Calculated properties

Crystal; Space group; System; Theory; Remark; Result; experiment
In5GaSe4S2; Cm; sheet, 2 layers; rev-vdW-DF2; doubtful; electron affinity χ 4.91 eV; -
trigonal HfMoCN; P3; Ru replacing Mo (6-fold site), site fraction 1/9; DFT-r2SCAN; -; D(E) averaged from about 0.4 eV below to about 0.4 eV above E_F 0.273 states/eV per atom; -
ZnS; R3m; (11-20) surface, 9.6 Å film; PBEsol+D3(BJ); -; calculated bandgap 2.71 eV; bulk ZnS (β, zincblende, F-43m): band gap = 3.84 eV
TiW2HfSi4; Pmm2; neutral Ti-on-W antisite (site 1 of 2), 32-atom cell; DFT (LDA); -; "average displacement of first-nearest-neighbor atoms away from the defect site 0.022 Å; largest host-atom relaxation distance 0.026 Å"; -